We ran r²SCAN+U on perovskite KCuF3 in I4/mcm and found that its magnetic moment is 0.00 μB per atom.

When C6H10INO2 in P-1 is calculated with r²SCAN+rVV10, the Bader volume averaged over C sites is 7.4 Å^3, the Bader volume averaged over H sites is 5.9 Å^3, the Bader volume averaged over O sites is 15.7 Å^3, the Bader volume averaged over N sites is 13.9 Å^3 and the Bader volume averaged over I sites is 44.5 Å^3.

When C8H7KO2Se in P2_1/c is calculated with r²SCAN+rVV10, the Bader volume averaged over K sites is 20.5 Å^3, the Bader volume averaged over H sites is 6.5 Å^3, the Bader volume averaged over C sites is 10.0 Å^3, the Bader volume averaged over O sites is 15.7 Å^3 and the Bader volume averaged over Se sites is 37.1 Å^3.

We ran r²SCAN+rVV10 on Ag3NbS2Te2 in Cmm2 and found that its electron DOS mass mde is 1.3 m_e, its 300 K effective density of conduction-band states NC is 3.7e+19 per cm³, its gap to the next-higher conduction band is 0.36 eV, its effective mass of a hole (m*h) is 0.56 m_e, its valence band DOS mass is 0.60 m_e and its Nv at 300 K is 1.2e+19 per cm³.

We ran DFT-r2SCAN on Hf3MnTe2Zr3 in P-62m and found that its Zr atomic magnetic moment μ(Zr) is -0.11 μ_B and its Mn atomic magnetic moment μ(Mn) is 2.57 μ_B.

When Mg5MnSe6 in C2/m is calculated with DFT-HSE06, the computed direct band gap is 2.52 eV.

When GaNi3 in P6_3/mmc is calculated with DFT-r2SCAN, the bulk modulus B is 201 GPa.

When Cd4O5Pb in I4/m is calculated with r²SCAN shifted to the HSE06 gap+SOC, the computed offset of the absorption onset above the band gap is 0.86 eV, the optical absorption edge at 10 μm⁻¹ (direct transitions only) is 2.33 eV, the α at 589 nm (direct transitions only) is 0.00 per μm and the theoretical maximum power conversion efficiency of a 0.5 μm thick solar cell from direct absorption is 8.9 %.